First-principles data

We ran HISS on a substitutional lithium impurity at the magnesium site in Ca$_3$MgO$_4$ (space group Pmmm) (1 in 4) (remark: doubtful) and found that its total magnetization of the cell is 1 Bohr magnetons.
We ran DFT-r2SCAN on a substitutional aluminum impurity at the boron site in Fe$_5$B$_2$Si (space group I4/mcm) (1 in 8) (remark: doubtful) and found that its total magnetization of the cell is 45.25 Bohr magnetons.
We ran BEEF-vdW on a substitutional ruthenium impurity at the indium site in 3R-CuInO$_2$ (1 in 7) and found that its total magnetization of the cell is 1.003 Bohr magnetons and its maximum spin magnetic moment on a single atom is 0.852 Bohr magnetons.
We ran DFT-PBEsol on a neutral vacancy on the phosphorus sublattice (site 1 of 5) in Ga$_4$BP$_5$ (space group R3m) (40-atom cell) (remark: doubtful: the moment doesn't fit the electron count, so bands are partly filled on this k-mesh) and found that its total magnetization of the cell is 0.778 Bohr magnetons and its maximum spin magnetic moment on a single atom is 0.139 Bohr magnetons.
When a neutral vacancy on the lithium sublattice in zinc-blende LiCl (54-atom cell) is calculated with DFT-PBEsol, the total magnetization of the cell is 1 Bohr magnetons and the maximum spin magnetic moment on a single atom is 0.151 Bohr magnetons.
We ran DFT-r2SCAN on a substitutional tantalum impurity at the tungsten site in a sheet of Ag$_2$WSe$_4$ (1 in 4) (remark: doubtful) and found that its total magnetization of the cell is 0.500 Bohr magnetons and its maximum spin magnetic moment on a single atom is 0.052 Bohr magnetons.
When P substituting for S in Cd4MnS4Se (space group I-4) (8.33% P) is calculated with TASK, the total magnetization of the cell is 14 Bohr magnetons and the maximum spin magnetic moment on a single atom is 4.421 Bohr magnetons.
We ran DFT-HSE06 on S substituting for Br in rock-salt RbBr (space group Fm-3m) (1 in 16) and found that its total magnetization of the cell is 1 Bohr magnetons and its maximum spin magnetic moment on a single atom is 0.509 Bohr magnetons.
We ran r2SCAN+D3(BJ) on Cs substituting for Ba (12-fold site) in Ba3SrTa2O9 (space group P-3m1) (11.1% Cs) and found that its total magnetization of the cell is 1 Bohr magnetons and its maximum spin magnetic moment on a single atom is 0.115 Bohr magnetons.
When a neutral vacancy on the indium sublattice (site 2 of 3) in ScIn$_3$GaN$_5$ (space group R3m) (30-atom cell) is calculated with mBEEF, the total magnetization of the cell is 2.999 Bohr magnetons and the maximum spin magnetic moment on a single atom is 0.626 Bohr magnetons.
We ran DFT-r2SCAN on a substitutional aluminum impurity at the magnesium site in MgZrCo$_4$ (space group F$\bar{4}$3m) (1 in 4) (remark: doubtful) and found that its total magnetization of the cell is 21.65 Bohr magnetons.
When a substitutional indium impurity at the vanadium site in Y$_2$VO$_5$ (space group C2/c) (1 in 4) is calculated with r2SCAN+rVV10, the total magnetization of the cell is 2 Bohr magnetons and the maximum spin magnetic moment on a single atom is 0.689 Bohr magnetons.
When Fe substituting for Ru in RuIr3Co3 (space group P63/m) (1 in 4) is calculated with DFT-HSE06 (remark: doubtful), the total magnetization of the cell is 38.89 Bohr magnetons.
We ran DFT (LDA) on a neutral Na vacancy in NaIO3 (space group Pnma) (40-atom cell) and found that its total magnetization of the cell is 1 Bohr magnetons and its maximum spin magnetic moment on a single atom is 0.472 Bohr magnetons.
We ran DFT-PBEsol on a substitutional bromine impurity at the oxygen site (next to 1 V) in cubic ZrV$_2$O$_7$ (space group Pa$\bar{3}$) (1 in 28) (remark: doubtful: the moment doesn't fit the electron count, so bands are partly filled on this k-mesh) and found that its total magnetization of the cell is 0.869 Bohr magnetons and its maximum spin magnetic moment on a single atom is 0.326 Bohr magnetons.
When a neutral Nb vacancy in AlNbO4 (space group F-43m) (24-atom cell) is calculated with DFT (LDA), the total magnetization of the cell is 5 Bohr magnetons and the maximum spin magnetic moment on a single atom is 0.669 Bohr magnetons.
We ran DFT-r2SCAN on a neutral vacancy on the zinc sublattice in TiNi$_9$Zn$_2$ (space group P4/mmm) (48-atom cell) (remark: doubtful) and found that its total magnetization of the cell is 12.51 Bohr magnetons.
We ran DFT-HSE06 on a neutral vacancy on the yttrium sublattice in Y$_2$CrMnO$_6$ (space group P2$_1$/c) (40-atom cell) (remark: not the ground state) and found that its total magnetization of the cell is 25 Bohr magnetons and its maximum spin magnetic moment on a single atom is 3.432 Bohr magnetons.
We ran optB86b-vdW on a neutral As vacancy (site 3 of 4) in In5Al2As7 (space group I-4m2) (28-atom cell) (remark: doubtful) and found that its total magnetization of the cell is 0.396 Bohr magnetons and its maximum spin magnetic moment on a single atom is 0.044 Bohr magnetons.
We ran DFT-r2SCAN on a neutral vacancy on the oxygen sublattice (site 2 of 4) in NaNbO$_3$ (phase Q) (40-atom cell) (remark: doubtful) and found that its total magnetization of the cell is 0.221 Bohr magnetons and its maximum spin magnetic moment on a single atom is 0.021 Bohr magnetons.
We ran optB86b-vdW on a neutral molybdenum antisite on the tellurium site in Mo$_2$S$_3$Te (space group C2/m) (24-atom cell) and found that its total magnetization of the cell is 2 Bohr magnetons and its maximum spin magnetic moment on a single atom is 1.769 Bohr magnetons.
When a substitutional rubidium impurity at the cesium site (5-fold site) in Cs$_3$MnO$_3$ (space group P1) (1 in 12) is calculated with DFT-r2SCAN, the total magnetization of the cell is 0.000 Bohr magnetons and the maximum spin magnetic moment on a single atom is 3.173 Bohr magnetons.
We ran DFT (LDA) on a substitutional germanium impurity at the indium site (site 1 of 2) in CsInBr$_3$ (space group R$\bar{3}$) (1 in 6) (remark: doubtful: the moment doesn't fit the electron count, so bands are partly filled on this k-mesh) and found that its total magnetization of the cell is 0.555 Bohr magnetons and its maximum spin magnetic moment on a single atom is 0.057 Bohr magnetons.
When a substitutional nickel impurity at the zinc site (next to 4 Ir and 4 Zn) in TaIrZn$_2$ (space group F$\bar{4}$3m) (1 in 16) is calculated with PBEsol+SOC (remark: doubtful), the total magnetization of the cell is 0.403 Bohr magnetons, the maximum spin magnetic moment on a single atom is 0.094 Bohr magnetons and the max. abs. orbital moment on a single atom is 0.011 Bohr magnetons.
We ran DFT-HSE06 on a neutral O vacancy (next to 1 Ir and 5 Li) in Li3IrO4 (space group P-1) (32-atom cell) (remark: doubtful) and found that its total magnetization of the cell is 0.497 Bohr magnetons and its maximum spin magnetic moment on a single atom is 1.184 Bohr magnetons.
We ran DFT-r2SCAN on a substitutional rhodium impurity at the magnesium site in Mg$_2$C (space group Fm$\bar{3}$m) (2.5% Rh) (remark: doubtful: the cell's symmetry or starting geometry may have kept it from a lower structure) and found that its total magnetization of the cell is 3 Bohr magnetons and its maximum spin magnetic moment on a single atom is 1.229 Bohr magnetons.
When a substitutional titanium impurity at the indium site (site 2 of 2) in monoclinic InVO$_4$ (space group C2/m) (1 in 4) is calculated with PBEsol+SOC, the total magnetization of the cell is 0.998 Bohr magnetons, the maximum spin magnetic moment on a single atom is 0.712 Bohr magnetons and the max. abs. orbital moment on a single atom is 0.035 Bohr magnetons.
When a substitutional nitrogen impurity at the selenium site (site 1 of 4) in W$_2$CrSe$_4$Te$_2$ (space group P3m1) (1 in 16) is calculated with PBEsol+SOC (remark: doubtful), the total magnetization of the cell is 0.001 Bohr magnetons and the maximum spin magnetic moment on a single atom is 0.001 Bohr magnetons.
When a substitutional sulfur impurity at the bromine site in Rb$_2$SeBr$_4$ (space group I4/mmm) (1 in 16) is calculated with r2SCAN+D3(BJ)-ATM, the total magnetization of the cell is 1 Bohr magnetons and the maximum spin magnetic moment on a single atom is 0.283 Bohr magnetons.
We ran BEEF-vdW on a neutral vacancy on the tellurium sublattice (next to 1 Cr and 3 Cu) in BaCuCrTe$_3$ (space group P2$_1$/m) (24-atom cell) and found that its total magnetization of the cell is 12 Bohr magnetons and its maximum spin magnetic moment on a single atom is 3.291 Bohr magnetons.
When a substitutional nickel impurity at the copper site (site 3 of 3) in Cu$_3$Ga$_3$Se$_2$Te$_4$ (space group C2) (8.33% Ni) is calculated with DFT-PBEsol (remark: doubtful: the moment doesn't fit the electron count, so bands are partly filled on this k-mesh), the total magnetization of the cell is 0.555 Bohr magnetons and the maximum spin magnetic moment on a single atom is 0.266 Bohr magnetons.
We ran DFT-r2SCAN on a neutral vacancy on the platinum sublattice in Fr$_2$PtTe$_2$ (space group Immm) (35-atom cell) and found that its total magnetization of the cell is 2 Bohr magnetons and its maximum spin magnetic moment on a single atom is 0.240 Bohr magnetons.